Calculated properties

| crystal | case | theory | remark | r(Zr_attacked–O_leaving) [Å] | internuclear distance r between the target zirconium and the molecule's hydrogen atom that attacks it [Å] | interatomic distance between the reacting molecule's attacking H and the migrating H [Å] | distance between the leaving-group oxygen and the transferring hydrogen [Å] |
|---|---|---|---|---|---|---|---|
| Zr2Al2O7 (amorphous) | reaction Zr-O + H2 → Zr-H + H-O of one molecule with one Zr-O bond, at one 2.17 Å bond picked as typical, with the attacked Zr bonded to 7 O, and the leaving O to 1 Al and 2 Zr at angles of 97° and 107° to the bond, at the transition state | r2SCAN+rVV10 | a learned potential made the glass; other bonds change too; the attacked bond doesn't fully break | 2.43 | 2.06 | 1.22 | 1.06 |